{"compound": "PdFe3", "space_group": "C2/m", "method": "r²SCAN", "remark": "not the ground state", "total magnetic moment per atom [μB/atom]": 0.00}
{"compound": "VHfS4", "system": "2D form", "method": "PBE", "total magnetic moment per atom [μB/atom]": 0.17}